Tl3LuCd4Zn6Mn2Sc2S18 (space group No. 164); PBEsol, on the structure from r²SCAN, of the electrons alone, at long wavelengths; n (PBEsol): 2.696; birefringence Δn calculated with PBEsol: 0.024